bixbyite yttrium(III) oxide, diffusion of the Fe_Y-Va_Y complex, path: the lowest for long-range travel, charge -3; PBEsol (remark: a rival form or path lies close; the supercell may bias an open shell's anisotropy; not checked against measurements); minimum ∂Em/∂ε_biax over orientations, (001) plane, tensile strain positive -80 meV/%; highest slope of migration energy vs. tensile biaxial strain in the (001) plane among hop orientations 182 meV/%; min. dE_m/dε over orientations (uniaxial stress ∥ [110], tensile ε > 0) -94 meV/%; upper limit over orientations of the slope of hopping barrier versus tensile strain, uniaxial loading along [110] 105 meV/%
theta-aluminium oxide, interstitial Fe (Fe_i) diffusion, path: the lowest for long-range travel along one line, charge +3; r2SCAN (remark: a rival form or path lies close; the supercell may bias an open shell's anisotropy; not checked against measurements); dE_m/dε for in-plane biaxial strain, (001) plane (ε > 0 in tension) -23 meV/%; slope of the hopping barrier versus tensile strain for uniaxial loading along [100] -3 meV/%
calcium difluoride (Fm-3m), interstitial Ag (Ag_i) diffusion, path: the lowest for long-range travel, charge 0; r2SCAN (remark: the supercell may bias an open shell's anisotropy; not checked against measurements); minimum ∂Em/∂ε_biax over orientations, (001) plane, tensile strain positive -6 meV/%; highest slope of migration energy vs. tensile biaxial strain in the (001) plane among hop orientations 5 meV/%; min. dE_m/dε over orientations (uniaxial stress ∥ [110], tensile ε > 0) -30 meV/%; upper limit over orientations of the slope of hopping barrier versus tensile strain, uniaxial loading along [110] 34 meV/%
wurtzite ZnO (P63mc), Pt migration by the interstitial mechanism, path: the lowest for long-range travel within one plane, charge +1; PBEsol (remark: a rival form or path lies close; the supercell may bias an open shell's anisotropy; not checked against measurements); dE_m/dε for in-plane biaxial strain, (001) plane (ε > 0 in tension) -34 meV/%; min. dE_m/dε over orientations (uniaxial stress ∥ [100], tensile ε > 0) -29 meV/%; upper limit over orientations of the slope of hopping barrier versus tensile strain, uniaxial loading along [100] 5 meV/%